First-principles data

breakup of the free negative ion C2F3Cl⁻ into CFClCF and F⁻ fragments, parent molecule: chlorotrifluoroethylene | ωB97M-V//ωB97X-D3(BJ) (remark: not checked against measurements) | 0 K dissociation energy: 2.36 eV
underdense amorphous InGaZnO4 of density 5.24 g/cm³, O atom (neighbours Zn at 2.04 Å (which has 4 O), Zn at 2.09 Å (4 O), Zn at 2.09 Å (4 O), In at 2.18 Å (5 O); 2.44 Å from the defect) at interstitial H (charge 0; as H on metal; nearest metals Zn at 1.7 Å, In at 2.2 Å, Zn at 2.5 Å, Ga at 2.8 Å and In at 3.1 Å) | HSE06 on r²SCAN geometries (remark: a learned potential made the glass; the structure isn't a minimum in HSE06; this form is never the stable one in HSE06) | ¹⁷O isotropic hyperfine coupling constant: -39.2 MHz | ¹⁷O HFC tensor principal value of least magnitude: -12.8 MHz | ¹⁷O hyperfine principal value (intermediate in magnitude): -13.1 MHz | principal ¹⁷O HFCC (largest in magnitude): -91.8 MHz